First-principles data

At the r2SCAN+rVV10 level, a (102) slab of zinc indium tin phosphide (ZnIn₂SnP₄) in I4̄2m shows a surface energy of 0.91 J/m².
At the r²SCAN level, CuInGeS₄(110) surface in I4̄ shows a surface energy of 0.56 J/m².
At the r2SCAN+rVV10 level, Ga₂AlAsTe₃(001) surface in Cm shows a surface energy of 0.51 J/m².
According to r²SCAN, pyrochlore neodymium hafnate(110) surface has a surface energy of 1.32 J/m².
According to r2SCAN+rVV10, a (001) slab of tristrontium aluminate (Sr₃Al₂O₆) in I4/mmm has a surface energy of 0.86 J/m².
According to r2SCAN+rVV10, Bi₂Te₂S(0001) surface in R3̄m has a surface energy of 0.15 J/m².
At the r2SCAN+rVV10 level, a (103) slab of calcium iron phosphide (CaFe₂P₂) in I4/mmm (nonmagnetic calculation) shows a surface energy of 1.72 J/m².
At the r²SCAN level, intermetallic Ca₂Mg₂Ga₁₅(011̄5) surface in R3̄m shows a surface energy of 0.50 J/m².
At the r²SCAN level, the (210) surface of ThIr3 in Pm-3m shows a surface energy of 1.77 J/m².
According to r²SCAN, a (100) slab of yttrium iridium vanadium oxide (Y₇IrV₈O₃₂) in I4̄ (remark: perhaps lowered by a distortion) has a surface energy of 1.36 J/m².
According to r²SCAN, β-thorium disilicide(213̄0) surface has a surface energy of 0.98 J/m².
At the r2SCAN+rVV10 level, Rb₂SbBr₅(102) surface in Pnma shows a surface energy of 0.18 J/m².
At the r²SCAN level, a (211) slab of europium mercury oxide (Eu₃HgO) in Pm3̄m shows a surface energy of 0.69 J/m².
At the r²SCAN level, the (113) surface of TiWB2 in Amm2 shows a surface energy of 3.69 J/m².
According to r²SCAN, a (001) slab of strontium trisulfide (SrS₃) in P4̄2₁m has a surface energy of 0.41 J/m².
According to r²SCAN, the (010) surface of Y2Mo4O15 in P21/c has a surface energy of 0.56 J/m².
At the r²SCAN level, the (100) surface of W3Cr5 in Amm2 shows a surface energy of 2.88 J/m².
According to r²SCAN, the (101) surface of HfZrO in P21/c has a surface energy of 2.08 J/m².
At the r2SCAN+rVV10 level, a (114) slab of silver bismuth copper selenide (Ag₂BiCuSe₄) in I4̄2m (remark: perhaps lowered by a distortion) shows a surface energy of 0.42 J/m².
According to r²SCAN, a (010) slab of hafnium zirconium tungsten oxide (Hf₁₄ZrWO₃₂) in P1 has a surface energy of 1.64 J/m².
At the r2SCAN+rVV10 level, a (210) slab of cadmium beryllium sulfide (CdBeS₂) in Pna2₁ shows a surface energy of 0.64 J/m².
At the r2SCAN+rVV10 level, intermetallic Sr₅Sn₂Bi(101) surface in I4/mcm (remark: perhaps lowered by a distortion) shows a surface energy of 0.73 J/m².
At the r2SCAN+rVV10 level, the (210) surface of CdZn3Se4 in Pmn21 shows a surface energy of 0.48 J/m².
At the r²SCAN level, a (010) slab of yttrium selenide (Y₅Se₃) in Pnma shows a surface energy of 0.65 J/m².